At the r2SCAN level, monoclinic Zn-Ga-Sn compound Zn₃Ga₂Sn (C2/m, no. 12) shows a free-carrier plasma frequency of 7.05 eV, a root-mean-square Fermi velocity of 10.0 ×10⁵ m/s, a product of electrical resistivity ρ and carrier mean free path λ of 10.6 ×10⁻¹⁶ Ω m², a smallest intraband plasma frequency of 5.91 eV, an ωp,max of 8.13 eV and a ρ0λ along the best axis of 8.60 ×10⁻¹⁶ Ω m².